First-principles data

AM05 gives Ag₃SbTe₄ [I-42m] a cell volume per atom of 32.4 Å³/atom. SevenNet-0 (machine-learned potential) gives Hf₄Nb₄Ni₃Pd [I4mm] a formation energy per atom of -0.28 eV atom⁻¹. HSE06 gives AgInGa₄S₄Se₄ [P-42m] (+0.75% [110]/[001] shear strain) a computed lowest direct bandgap of 1.673 eV, an E_strain of 0.082 meV/atom and a shear stress component of 0.142 GPa. SevenNet-0 (machine-learned potential) gives CsCdAs [P4/nmm] a C11 of 22.90 GPa, a C12 of 6.58 GPa, a C13 of 6.95 GPa, a C33 of 3.46 GPa and a C44 of 7.12 GPa.